Crystal & Space group & Functional & Remark & Result \\
\hline
Hf6Sn2C & Fm-3m & r²SCAN & metallic, and in good metals electrons carry most of the heat & Pugh's ductility index (B/G) 2.41; longitudinal sound velocity 4.14 km s⁻¹; transverse sound velocity 2.14 km s⁻¹; mean sound speed 2.39 km s⁻¹; Debye characteristic temperature 264 K; minimum lattice thermal conductivity κ$_{min}$ 0.64 W/m·K \\
La2VAgN & P4/mmm & r²SCAN & - & average net Bader charge per La atom 1.37 e; average net Bader charge per V atom 0.43 e; average net Bader charge per Ag atom -1.34 e; average net Bader charge per N atom -1.82 e \\
monoclinic AgCuIn$_{2}$Te$_{2}$Se$_{2}$ & #5 & r²SCAN+rVV10 & - & compression modulus 53 GPa \\
rhombohedral Ti$_{3}$NbS$_{6}$ & #148 & r²SCAN & - & calculated VBM–CBM gap 0.00 eV \\
monoclinic TlAlF$_{4}$ & #15 & r²SCAN & - & Pugh's ductility index (B/G) 1.69; longitudinal sound velocity 3.83 km s⁻¹; transverse sound velocity 2.20 km s⁻¹; mean sound speed 2.45 km s⁻¹; Debye characteristic temperature 305 K; minimum lattice thermal conductivity κ$_{min}$ 0.80 W/m·K \\
monoclinic La$_{8}$IrPt$_{2}$C & #10 & r²SCAN & - & DOS(E$_{F}$) 0.96 per eV per atom \\
rhombohedral ordered Na$_{0.5}$Li$_{0.5}$PbCl$_{3}$ & #146 & r²SCAN+rVV10 & - & occupation n_6s per Pb atom 2.0; occupied Pb 6s band center relative to the valence band maximum -5.80 eV; occupation n_6p per Pb atom 1.2; occupation n_3p per Cl atom 5.6; occupied Cl 3p band center relative to the valence band maximum -1.65 eV \\
orthorhombic Y$_{2}$PtSn$_{4}$ & #38 & r²SCAN & - & bare plasma frequency ω$_{pl}$ 3.70 eV; Fermi-surface rms average of v$_{F}$ 6.75 ×10⁵ m/s; ρλ 26.0 ×10⁻¹⁶ Ω m²; smallest principal plasma frequency 2.47 eV; Drude plasma energy (maximum over directions) 4.20 eV; ρλ along the most favorable axis 20.4 ×10⁻¹⁶ Ω m² \\